Ti₂Cd₂B₃ [P3̄m1, trigonal] by r²SCAN+rVV10, Reuss's bound at 300 K → bulk modulus in the Reuss approximation at T = 300 K from the r2SCAN meta-GGA 125.5 GPa
LiRhAl₂ [Cmcm, orthorhombic] by r²SCAN, Reuss's bound at 300 K → bulk modulus in the Reuss approximation at T = 300 K from the r2SCAN meta-GGA 110.4 GPa
Li₄WO₅ [P1̄, triclinic] by r²SCAN, Reuss's bound at 300 K → bulk modulus in the Reuss approximation at T = 300 K from the r2SCAN meta-GGA 75.6 GPa
Au [P6₃/mmc, hexagonal] by r²SCAN+rVV10, Reuss's bound at 300 K → bulk modulus in the Reuss approximation at T = 300 K from the r2SCAN meta-GGA 89.3 GPa [experiment: Au (Fm-3m): bulk modulus = 173.2 GPa (300 K)]